Calculated properties

| crystal | functional | remark | result |
|---|---|---|---|
| gas-phase reaction Al2(CH3)6 → 2 Al(CH3)3 | rev-vdW-DF2//PBE0-D3(BJ) | not checked against measurements | heat of dissociation at 298 K 77.3 kJ mol⁻¹ |
| gas-phase reaction [InH2Et]2 → 2 InH2Et | ωB97M-V//PBE0-D3(BJ) | not checked against measurements | ΔH_diss at 298 K 99.1 kJ mol⁻¹; ΔG (298 K, 1 bar) 42 kJ mol⁻¹; ΔG (500 K, 1 bar) 0.0 kJ mol⁻¹; ΔG (700 K, 1 bar) -41 kJ mol⁻¹ |
| gas-phase reaction [Al(NH2)3]2 → 2 Al(NH2)3 | ωB97M-V//PBE0-D3(BJ) | not checked against measurements; a structure keeps a stray imaginary mode | ΔH_diss at 298 K 210.9 kJ mol⁻¹; ΔG (298 K, 1 bar) 158 kJ mol⁻¹; ΔG (500 K, 1 bar) 121 kJ mol⁻¹; ΔG (700 K, 1 bar) 85 kJ mol⁻¹ |
| the gas-phase reaction [InCl2(OAc)]2 → 2 InCl2(OAc) | r2SCAN-D4//PBE0-D3(BJ) | not checked against measurements | ΔH_diss at 298 K 101.6 kJ mol⁻¹ |
| gas-phase reaction [BeCl2]2 → 2 BeCl2 | PBE0-D3(BJ) | not checked against measurements | ΔH_diss at 298 K 113.7 kJ mol⁻¹; reaction entropy at a temperature of 298 K and a pressure of 1 bar 141 J/(mol K) |
| gas-phase reaction [GaH2(OtBu)]2 → 2 GaH2(OtBu) | PBE0-D3(BJ) | not checked against measurements | ΔH_diss at 298 K 194.0 kJ mol⁻¹; reaction entropy at a temperature of 298 K and a pressure of 1 bar 210 J/(mol K) |
| the gas-phase reaction [AlMeCl2]2 → 2 AlMeCl2 | ωB97M(2)//PBE0-D3(BJ) | - | ΔH_diss at 298 K 125.4 kJ mol⁻¹ |
| gas-phase reaction Zr2Cl8 → 2 ZrCl4 | r2SCAN+rVV10//PBE0-D3(BJ) | not checked against measurements | heat of dissociation at 298 K 40.0 kJ mol⁻¹ |
| gas-phase reaction [Mg(SH)2]2 → 2 Mg(SH)2 | ωB97M-V//PBE0-D3(BJ) | not checked against measurements | ΔH_diss at 298 K 176.4 kJ mol⁻¹; ΔG (298 K, 1 bar) 123 kJ mol⁻¹; ΔG (500 K, 1 bar) 86 kJ mol⁻¹; ΔG (700 K, 1 bar) 51 kJ mol⁻¹ |
| the gas-phase reaction [ZnMe(SH)]2 → 2 ZnMe(SH) | PBE0-D3(BJ) | not checked against measurements | ΔH_diss at 298 K 80.4 kJ mol⁻¹; reaction entropy at a temperature of 298 K and a pressure of 1 bar 168 J/(mol K) |
| gas-phase reaction [ZnMe(OAc)]2 → 2 ZnMe(OAc) | CCSD(T)//PBE0-D3(BJ) | not checked against measurements | ΔH_diss at 298 K 90.7 kJ mol⁻¹ |
| gas-phase reaction [Ti(NEtMe)4]2 → 2 Ti(NEtMe)4 | PBE0-D3(BJ) | not checked against measurements; the dimer is a loose pair | ΔH_diss at 298 K 33.5 kJ mol⁻¹; reaction entropy at a temperature of 298 K and a pressure of 1 bar 207 J/(mol K) |
| the gas-phase reaction [ScH3]2 → 2 ScH3 | ωB97M-V//PBE0-D3(BJ) | not checked against measurements; unsure, as CCSD(T) disagrees | ΔH_diss at 298 K 236.7 kJ mol⁻¹; ΔG (298 K, 1 bar) 182 kJ mol⁻¹; ΔG (500 K, 1 bar) 145 kJ mol⁻¹; ΔG (700 K, 1 bar) 108 kJ mol⁻¹ |
| gas-phase reaction [ZnHF]2 → 2 ZnHF | PBE0-D3(BJ) | not checked against measurements | ΔH_diss at 298 K 117.8 kJ mol⁻¹; reaction entropy at a temperature of 298 K and a pressure of 1 bar 135 J/(mol K) |
| gas-phase reaction [AlMe2(OiPr)]2 → 2 AlMe2(OiPr) | ωB97M(2)//PBE0-D3(BJ) | not checked against measurements | ΔH_diss at 298 K 247.8 kJ mol⁻¹ |
| gas-phase reaction [LaI3]2 → 2 LaI3 | PBE0-D3(BJ) | not checked against measurements | ΔH_diss at 298 K 196.8 kJ mol⁻¹; reaction entropy at a temperature of 298 K and a pressure of 1 bar 189 J/(mol K) |